With r2SCAN with HSE06 band edges, we obtain for a strontium-on-silver substitution in Ag2BeGeS4 (I-4, No. 82) (2c site (0, 0.5, 0.25), most favorable growth conditions for this defect) (remark: further charges may be stable) a formation energy with Fermi level at valence band top (charge +1) of 0.11 eV and a formation energy with Fermi level at valence band top (charge -1) of 4.41 eV.
Calculations on a lithium-on-magnesium substitution in CaMg3GeN4 (Cm, No. 8) (at (0.79, 0, 0.15), Wyckoff 2a) with r2SCAN with HSE06 band edges (remark: further charges may be stable) yield a transition level above valence band (0/-1) of 0.73 eV and a transition level below conduction band (0/-1) of 1.59 eV.
Calculations on a (10-10)-oriented surface of europium perchlorate (P63/m, No. 176) (top layer half a layer of O, then half a layer of O and Cl, from the bulk band edges) with DFT-HSE06 yield an electron affinity of 8.52 eV.
With r2SCAN+rVV10, we obtain for BaBi2F12 (P1, No. 1) an energy above hull of 38 meV/atom, a cohesive energy of 3.70 eV/atom, a density of 5.64 g/cm³ and a formation energy with spin-orbit coupling of -2.430 eV/atom.
With r2SCAN with HSE06 band edges, we obtain for Dy on Na's site in Na2PtSe2 (Cmc21) (site 4a at 0 0.06 0) (remark: further charges may be stable; 4f levels left out) a transition level above valence band (+2/+1) of 1.34 eV, a transition level below conduction band (+2/+1) of 0.48 eV, a transition level above valence band (+1/0) of 1.70 eV and a transition level below conduction band (+1/0) of 0.13 eV.
Calculations on a dilute As solute in TiRe (Pm-3m) with DFT-r2SCAN (remark: it replaces Re; with a chemical potential of -0.52 eV for the replaced atom) yield a heat of solution from its element of -1.48 eV.
With r2SCAN with HSE06 band edges, we obtain for a missing indium atom in InGa2N3 (Cmc21, No. 36) (atomic chemical potentials pinned by the products of host decomposition) (remark: further charges may be stable) a formation energy with Fermi level at valence band top (charge -3) of 10.84 eV.
Calculations on a (111)-oriented surface of low-temperature germanium disulfide (Fdd2, No. 43) (top layer S, then Ge and S, from the bulk band edges) with r2SCAN+rVV10 yield an ionization potential of 6.74 eV.
Calculations on the (11-20) surface of Sr4CoO6 (R-3c) (ending in 2 Sr over 2 O) with r2SCAN+U yield a moment within spheres of topmost atoms (Co) of 1.15 μB.
With CCSD(T) embedded in RPA+, we obtain for H_i migration in rock-salt magnesium oxide (+1 charge state) (remark: this method missed its lab check) a migration barrier (in all three dimensions) of 0.43 eV.
With DFT-HSE06, we obtain for a scandium-on-zinc substitution in ZnInAlO4 (Cmcm, No. 63) a transition level above valence band (+1/0) of 3.30 eV and a transition level below conduction band (+1/0) of 0.03 eV.
Calculations on a missing indium atom in AgMg2InSe4 (I-42m, No. 121) (under the most favorable growth conditions for the defect) with r2SCAN+rVV10 with HSE06 band edges (remark: further charges may be stable) yield a formation energy with Fermi level at valence band top (charge +3) of 1.98 eV, a formation energy with Fermi level at valence band top (charge +2) of 1.84 eV, a formation energy with Fermi level at valence band top (charge +1) of 2.26 eV, a formation energy with Fermi level at valence band top (charge 0) of 2.82 eV, a formation energy with Fermi level at valence band top (charge -1) of 4.02 eV and a formation energy with Fermi level at valence band top (charge -2) of 5.39 eV.
Calculations on Cu vacancy in Cu2ZnSnSeS3 (P1) (site 1a at 0.21 0.74 0.47) with r2SCAN with HSE06 band edges yield a transition level above valence band (0/-1) of 0.06 eV and a transition level below conduction band (0/-1) of 1.10 eV.
With r2SCAN with HSE06 band edges, we obtain for a carbon-on-nitrogen substitution in Sr2PO3N (Pnma, No. 62) a transition level above valence band (+1/0) of 1.46 eV, a transition level below conduction band (+1/0) of 3.79 eV, a transition level above valence band (0/-1) of 2.28 eV and a transition level below conduction band (0/-1) of 2.97 eV.
Calculations on the (100) surface of Ba2Ti3O8 (C2/m) (ending in Ba over O, from the bulk band edges) with DFT-r2SCAN yield an electron affinity of -0.39 eV.
With DFT-HSE06, we obtain for an oxygen-on-nitrogen substitution in Ga7BN8 (Cm, No. 8) (Wyckoff position 4b at (0.08, 0.28, 0.53)) (remark: further charges may be stable) a transition level above valence band (+1/-1) of 3.36 eV and a transition level below conduction band (+1/-1) of 0.06 eV.
With DFT-r2SCAN, we obtain for the (101) surface of Mg4Ag3 (I4/mmm) (ending in Mg over Mg, Mg and Mg) a work function of 3.50 eV.
With r2SCAN+rVV10, we obtain for a (10-1)-oriented surface of KGdGeS4 (P21, No. 4) (top layer Gd, then S, from the bulk band edges) an electron affinity of 2.80 eV.
Calculations on a random alloy of Y0.75Ca0.25B6 (Pm-3m) with DFT-r2SCAN yield a volume of 9.8 Å³ per atom.
With r2SCAN+rVV10, we obtain for a (11-1)-oriented surface of C17H9Cl2NO3Pb (P-1, No. 2) (top layer H (out of C2HCl), then C, 2 H, 2 C, 2 C, OH, C2Cl (out of C2HCl) and Cl) an outer atoms move out from slab middle (H) of 0.28 Å.
With PBE0, we obtain for the complex formed by a missing germanium atom and interstitial hydrogen in tetragonal germanium dioxide (remark: the host may rearrange around v_Ge–H_i(0); v_Ge–H_i can rearrange into a lower defect) a transition level above valence band (0/-2) of 1.81 eV.
Calculations on a neutral Li vacancy in Li8TaNb7O24 (R3) (site 9b at 0.17 0.83 0.33, Li-rich) with DFT-r2SCAN yield a formation energy of 5.47 eV.
Calculations on a neutral missing sulfur atom in CoFeRh4S8 (F-43m, No. 216) (lattice site 16e, (x, y, z) = (0.39, 0.39, 0.39), at the S-rich chemical potential) with DFT-r2SCAN yield a formation energy of 2.86 eV.
With DFT-r2SCAN, we obtain for the complex formed by a zinc-on-aluminum substitution and a zinc-on-aluminum substitution in sapphire (alumina) a lowest energy found relative to the nearest pair (charge -2, 3.85 Å apart) of -0.21 eV.
With r2SCAN with HSE06 band edges, we obtain for a fluorine-on-oxygen substitution in orthorhombic perovskite lanthanum gallate (crystallographic site 8d, x/a = 0.23, y/b = 0.54, z/c = 0.73) (remark: further charges may be stable) a unpaired electrons (charge +1) of 0.00 and a unpaired electrons (charge 0) of 1.
Calculations on a (100)-oriented surface of barite-type strontium sulfate (top layer O, then S, 2 O and Sr) with DFT-r2SCAN yield a surface energy of 0.75 J/m².
With DFT-r2SCAN, we obtain for a (11-22)-oriented surface of Ca6FeN5 (P63/mcm, No. 193) (top layer N (out of Ca2N), then N, half a layer of Fe, Ca, 2 Ca, 2 Ca (out of Ca2N) and N, from the bulk band edges) an ionization potential of 2.74 eV.
Calculations on a (10-10)-oriented surface of La3BeInS7 (P63, No. 173) (top layer half a layer of In, then S, from the bulk band edges) with DFT-HSE06 yield an ionization potential of 5.70 eV.
Calculations on zirconium monobromide (R-3m, No. 166) with r2SCAN+rVV10 yield a layer spacing in the crystal of 9.37 Å and a shortest contact between layers of 3.85 Å.
Calculations on a (10-10)-oriented surface of PbSb2O6-type strontium metaantimonate (top layer half a layer of SrO2, then Sb) with DFT-r2SCAN yield a surface energy of 1.33 J/m².
With DFT-r2SCAN, we obtain for the (101) surface of YFeCoB2 (I-4m2) (ending in B over Co) a work function of 4.79 eV.
Calculations on a (011)-oriented surface of monazite-type yttrium phosphate (top layer O, then O and YP, from the bulk band edges) with DFT-HSE06 yield an ionization potential of 8.56 eV.